Computed values

| Formula | Symmetry | Functional | Remark | ΔE_mix vs. P3121 Te and P3121 Se [meV/atom] |
|---|---|---|---|---|
| TeSe3 | P3121 | PBE+D3 | doubtful: it includes the strain energy of another functional's geometry | 5.037 |
| TeSe2 | C2 | LAK | doubtful: it includes the strain energy of another functional's geometry | 8.435 |